First-principles data

Q: What does PBEsol give for β-tridymite silicon(IV) oxide in P63/mmc, No. 194 ((0001) biaxial strain, ε = -2.4%) (remark: doubtful)?
A: The directionally averaged hole effective mass (harmonic mean) is 1.384 m_e.

Q: What does optB86b-vdW give for a nanosheet of Sn3PbO4 (uniaxial strain εyy = +0.8%, y in-plane and ⊥ shortest lattice vector)?
A: The calculated band gap is 2.6 eV.

Q: What does PBE give for La2AgInSb4 in P-4m2, No. 115 (at 3 GPa)?
A: The calculated band gap is 0.0 eV.

Q: What does LDA give for Tl3Ge in P63/mmc, No. 194?
A: The E_f is 0.2 eV per atom.